Simulation summary

When the Σ17 (530)[001] symmetric tilt grain boundary in rock-salt TiN is calculated with r2SCAN, the shortest nitrogen-nitrogen distance is 2.65 Å, the shortest N–Ti interatomic distance is 1.96 Å and the shortest titanium-titanium distance is 2.74 Å.
When P42/nmc tetragonal Hf0.5Zr0.5O2 containing 6.25% silicon on the metal sites (epitaxially strained to the (111) plane of the polar phase at -3% biaxial strain, in its own lowest-energy orientation, single Hf15Zr15Si2O64 SQS) is calculated with LDA (remark: the same calculation in r2SCAN+rVV10 missed its lab check; the tetragonal cell is distorted, and is tetragonal only on average), the one third of the trace of the static dielectric tensor at fixed strain is 23.5, the static permittivity normal to the film at fixed strain, with its fourfold axis at about 55° to the film's normal is 23.3, the minimum principal value of the static relative permittivity tensor at fixed strain is 18.4, the middle principal static relative permittivity at fixed strain is 23.8 and the maximum principal value of the clamped static dielectric tensor (constant strain) is 28.4.
When an O atom (bonded to 1 In and 2 Ga; 3.01 Å from the defect) at an O vacancy (charge +2; the missing O was bonded to 1 In and 2 Zn; nearest metals In at 2.3 Å, Zn at 2.5 Å, Zn at 2.8 Å, Ga at 3.2 Å and Ga at 3.4 Å) in a-InGaZnO4 at a low density of 4.75 g/cm³ is calculated with HSE06 on r2SCAN geometries (remark: such values missed their lab check; a learned potential made the glass), the ¹⁷O quadrupole coupling constant (C_Q) is -5.43 MHz.
We ran optB88-vdW//r2SCAN+rVV10 on the reaction O-H* + CCTBA → O-Co2(CO)6(C6H10·H)* (CCTBA = dicobalt hexacarbonyl tert-butylacetylene) on a-SiO2 (4.1 OH/nm²) (1.45 nm² supercell) (remark: r2SCAN+rVV10 missed its lab check on barriers; one patch of a glass that a learned potential made; the adsorbed and transition states count from slightly different forms of the surface; the reference surface relaxed to a lower form; the slab has a lower form) and found that its surface reaction barrier starting from the adsorbed state is 1.40 eV.
When the dissociation step *CH2OH → *CH2 + *OH on the (0001) facet of Co is calculated with harmonic transition-state theory on optB88-vdW//rev-vdW-DF2 (remark: the same calculation in rev-vdW-DF2 missed its lab check on barriers), the decadic logarithm of the forward rate coefficient in s⁻¹ at 200 °C is 8.3, the decadic logarithm of the forward rate coefficient in s⁻¹ at 300 °C is 9.2, the decadic logarithm of the forward rate coefficient in s⁻¹ at 400 °C is 9.8 and the log10(k_rev/s⁻¹) at 300 °C, per site at unit coverages is 0.5.
When a full inhibitor layer of (3-aminopropyl)triethoxysilane (bound by APTES → SiC9H22NO3* + H*, opening a bond of the surface) on a-Si3N4 with 4.3 NH2/nm² and 4.3 NH/nm² (1.16 nm² periodic slab, molecular surface concentration 1.7 nm⁻²) is calculated with r2SCAN+rVV10 (remark: one patch of a glass that a learned potential made; sensitive to the site; the slab has a lower form; this layer may not form), the average N-Si bond length to the surface is 1.72 Å, the mean Bader (QTAIM) charge of a molecule's largest adsorbed fragment is -0.82 e and the change in the cell's dipole moment from the uninhibited surface (positive if its positive end points outward) is 0.00 e Å.
When VIr3 in Pm-3m (r2SCAN structure) is calculated with LAK, the average Fermi velocity is 6.91 ×10⁵ m/s.
When a neutral Te atom interacting with a neutral Xe atom in vacuum (lowest-energy electronic solution found, head-on encounter, energy as ECM) is calculated with scalar-relativistic ωB97M-V (remark: not checked against measurements), the apsis of the collision at 1000 eV is 0.750 Å and the apsis of the collision at 3000 eV is 0.537 Å.
We ran r2SCAN-D4//ωB97X-D3(BJ) on gaseous Ni(N2) (name: (dinitrogen)nickel) and found that its Eel(S = 1) − Eel(S = 0) is 0.80 eV.
When a Zn atom (bonded to 4 O; 3.67 Å from the defect) at interstitial H (charge +1; as a hydroxyl; nearest metals Zn at 2.5 Å, Zn at 2.5 Å, Zn at 2.5 Å, In at 2.6 Å and Zn at 3.1 Å) in amorphous InGaZnO_x (In/Ga/Zn molar ratio 1/3/6) is calculated with r2SCAN (remark: such values missed their lab check; a learned potential made the glass), the electric quadrupole interaction constant C_Q(⁶⁷Zn) is 25.1 MHz and the η (EFG) is 0.39.
When the gas-phase ion-pair formation e⁻ + TaCl5(thf) → TaCl4(thf)⁺ + Cl⁻ + e⁻ (thf: tetrahydrofuran) is calculated with ωB97M-V//ωB97X-D3(BJ) (remark: not checked against measurements), the thermodynamic energy threshold E_thr at 0 K is 6.56 eV.
We ran DD-PBE0 on HSE06 geometries on a vacancy of Ge in diamond-cubic Ge in Fd-3m (at the measured lattice, charge -3, spin 1/2, about C1 symmetry, nucleus: Ge with 4 Ge at 2.46 to 2.51 Å, 5.68 Å from the atom with the most spin) (remark: probably depends on the cell's size; sensitive to the k-mesh; the isotropic part lacks core polarization) and found that its isotropic ⁷³Ge hyperfine constant is -4.57 MHz and its uniaxial part (A∥ − A_iso)/2 of the Ge-73 hyperfine tensor is -1.09 MHz.
We ran CCSD(T)//ωB97X-D3(BJ) on the gas-phase dissociative ionization e⁻ + AlMe2Cl → AlMe2⁺ + Cl + 2 e⁻ (remark: not checked against measurements) and found that its thermodynamic energy threshold E_thr at 0 K is 11.45 eV.
We ran r2SCAN+rVV10 on the 180° domain wall parallel to (11-20) in BN (wurtzite, P6_3mc) (armchair inversion domain boundary, -2% biaxial strain perpendicular to the c axis) (remark: not checked against measurements) and found that its domain-wall energy is 1039.4 mJ/m², its Peierls energy barrier for one-step translation of the whole domain wall is 1001.8 mJ/m², its zero-barrier field for rigid domain-wall motion at 0 K is 68 MV/cm and its polarisation change across the domain wall is 440.2 μC/cm².
When Zr-doped Σ7 (21-30)[0001] symmetric tilt grain boundary of hcp Ru (0.61 nm² per solute atom) is calculated with PBEsol (remark: only its sign in r2SCAN was checked against measurements; the host has moments that may be an artifact), the Rice-Wang change in work of separation per solute atom, solute left in its as-cleaved position (negative if embrittling) is 0.29 eV.
When the aqueous equilibrium [TaO(OH)4(H2O)]⁻ + C2H5NO2 ⇌ [TaO(C2H4NO2)(OH)3]⁻ + 2 H2O (ligand, in any protonation state: glycinate) is calculated with LC-ωPBE-D3(BJ)/SMD//B3LYP-D4 with no outer waters (remark: not checked against measurements, and ωB97M-V/SMD's mean absolute error on binding constants is 8.1 log units), the decadic logarithm of Keq at 25 °C is 7.4.